Simulation summary

cubic scandium oxide, scandium-site aluminum, 8a site, CN = 6 (O), d_avg = 2.12 Å by r2SCAN -> number of unpaired spins in charge state +2 0.0
diamond-cubic Ge in Fd-3m, Mn on Ge's site, at the measured lattice, charge -2, spin 5/2, about Td symmetry by HSE06 -> sum of Ge atomic spin populations 0.37 electrons, sum of Mn atomic spin populations 4.63 electrons
CH3CH2CHCH2(ads) on Rh(100) by detailed balance with unit sticking on optB88-vdW//rev-vdW-DF2 (remark: the same calculation in rev-vdW-DF2 missed its lab check on binding energies) -> log10 of the desorption rate constant in s⁻¹ at 200 °C 1.2, log10 of the desorption rate constant in s⁻¹ at 300 °C 4.0, log10 of the desorption rate constant in s⁻¹ at 400 °C 5.9
O3 adsorbed on GaN(10-10), with one NH2 on each top Ga and one H on each top N, coverage 1.01 per nm², intact by r2SCAN+rVV10 (remark: at best metastable, as a reacted form is lower in r2SCAN+rVV10) -> E_def(surface) 0.09 eV, distortion energy of the adsorbate, E_dist,ads 0.07 eV, ΔE_int of the deformed adsorbate and slab -0.88 eV, non-local van der Waals contribution to the adsorption energy -0.19 eV, ΔZPVE upon adsorption 0.03 eV, highest harmonic wavenumber of the adsorbate 1103 cm⁻¹
monoclinic (P21/c) ZrO2 with Si on 3.12% of the cation sites and Ce on 3.12% of the cation sites, stress-free, one quasi-random Zr30SiCeO64 cell by r2SCAN+rVV10 (remark: not checked against measurements) -> Hill average of the bulk modulus, KH 210 GPa, shear modulus (Voigt–Reuss–Hill average) 84 GPa
elementary step Mo(acac)3* → Mo(CH3C(O)CC(CH3)O)(acac)2* + H* on Mo(110) with 6.8 NH nm⁻² preadsorbed, 1.75 nm² cell, acac: acetylacetonate by harmonic transition-state theory on rev-vdW-DF2 (remark: this method missed its lab check on clean surfaces' barriers; may be too fast, as any rise to the separated fragments isn't counted) -> decadic logarithm of the forward rate coefficient in s⁻¹ at 200 °C 9.9, decadic logarithm of the forward rate coefficient in s⁻¹ at 300 °C 10.6, decadic logarithm of the forward rate coefficient in s⁻¹ at 400 °C 11.1, log10 of the probability of reaction per impinging gas molecule at 300 °C, provided the layer does not block it 0.0
Sn_Ru at the Σ3 (112)[1-10] STGB in CsCl-type RuAl, substituted for the most compressed Ru atom, one solute atom per 0.87 nm² of grain boundary by r2SCAN (remark: not checked against measurements; the host has moments that may be an artifact) -> ΔE_seg from a substitutional site in bulk RuAl (negative = attractive) 0.53 eV
4H-silicon carbide, titanium-hydrogen pair (Ti(Si)–H(i)), 4H polytype, charge 0, spin 1/2, on the quasi-cubic site of Si, about Cs symmetry, nucleus: Si with 4 C at 1.83 to 1.90 Å, 3.16 Å from the atom with the most spin, mean of 2 alike by r2SCAN on HSE06 geometries (remark: this charge is never the stable one; the isotropic part lacks core polarization) -> ²⁹Si isotropic hyperfine coupling constant -12.7 MHz, ²⁹Si anisotropic HFCC A_aniso (A∥ = A_iso + 2A_aniso) -0.84 MHz